ordered Hg$_{0.8}$Cd$_{0.2}$Te in No. 44 / Stillinger-Weber (force field) / shear modulus (Hill average) 15.43 GPa / Young's modulus (Hill average) 41.28 GPa / Poisson's ratio (Hill average) 0.338 / longitudinal speed of sound in a polycrystal 2.870 km/s / transverse speed of sound in a polycrystal 1.421 km/s / elastic Debye temperature 147.0 K [measured: Hg0.8Cd0.2Te (alloy, F-43m): Young's modulus 48.1 GPa (single crystal, (111) face, Bridgman-grown)]
Zr3Al in Pm-3n, on the lattice of Nb3Al / PET-OMAD-S (machine-learned potential) / shear modulus (Hill average) 62.47 GPa / Young's modulus (Hill average) 168.4 GPa / elastic constant C11 324.9 GPa / elastic constant C12 115.2 GPa / elastic constant C44 43.55 GPa / Poisson's ratio (Hill average) 0.348 [measured: unstrained Zr3Al (L1_2, Pm-3m): Young's modulus 135 GPa]
ordered SnS$_{1.75}$Se$_{0.25}$ in No. 6 / PET-OMAD-S+D3(BJ) (machine-learned potential) / shear modulus (Hill average) 26.61 GPa / Young's modulus (Hill average) 66.39 GPa / Poisson's ratio (Hill average) 0.247
AlGa$_3$In$_2$P$_6$ in No. 156, constrained to the In$_2$Ga$_3$AlAs$_6$ lattice / PBEsol / shear modulus (Hill average) 38.41 GPa / Young's modulus (Hill average) 89.38 GPa / elastic constant C11 98.64 GPa / elastic constant C12 19.04 GPa / elastic constant C13 13.15 GPa
MgPt$_2$ in No. 227, constrained to the NaPt$_2$ lattice / PET-OMAD-S (machine-learned potential) / shear modulus (Hill average) 64.17 GPa / Young's modulus (Hill average) 167.5 GPa / elastic constant C11 200.4 GPa / elastic constant C12 114.8 GPa / elastic constant C44 84.15 GPa / Poisson's ratio (Hill average) 0.305
SSeZr in No. 164 / PBE+D3(BJ) / shear modulus (Hill average) 26.28 GPa / Young's modulus (Hill average) 63.77 GPa / elastic constant C11 117.9 GPa / elastic constant C12 22.25 GPa / elastic constant C13 10.18 GPa / elastic constant C33 47.54 GPa
Ac$_3$Ge in No. 194 / PET-OMat-S (machine-learned potential) / shear modulus (Hill average) 7.35 GPa / Young's modulus (Hill average) 20.66 GPa / elastic constant C11 43.42 GPa / elastic constant C12 39.00 GPa / elastic constant C13 26.59 GPa / elastic constant C33 57.09 GPa
Ge$_2$Pt$_6$Si in No. 174 / PET-OMat-S (machine-learned potential) / shear modulus (Hill average) 22.78 GPa / Young's modulus (Hill average) 65.55 GPa / elastic constant C11 206.1 GPa / elastic constant C12 191.1 GPa / elastic constant C13 155.6 GPa / elastic constant C33 201.8 GPa
CaLa$_2$NbO$_6$ in No. 14 / MACE-MPA-0 (machine-learned potential) / shear modulus (Hill average) 44.12 GPa / Young's modulus (Hill average) 118.7 GPa
cesium sodium indium chloride in No. 225 / PBE / shear modulus (Hill average) 10.14 GPa / Young's modulus (Hill average) 25.69 GPa / elastic constant C11 33.80 GPa / elastic constant C12 10.60 GPa / elastic constant C44 9.27 GPa
Al$_3$As$_2$BSb$_2$ in No. 38 / MACE-MPA-0 (machine-learned potential) / shear modulus (Hill average) 26.21 GPa / Young's modulus (Hill average) 68.90 GPa / Poisson's ratio (Hill average) 0.314 / Vickers hardness (empirical estimate) 3.958 GPa / longitudinal speed of sound in a polycrystal 4.752 km/s / transverse speed of sound in a polycrystal 2.473 km/s
CdHgZnTe3 in P3m1 / PET-MAD-S 1.6 (machine-learned potential) / shear modulus (Hill average) 16.25 GPa / Young's modulus (Hill average) 43.08 GPa / elastic constant C11 65.38 GPa / elastic constant C12 29.39 GPa / elastic constant C13 26.28 GPa / elastic constant C33 74.89 GPa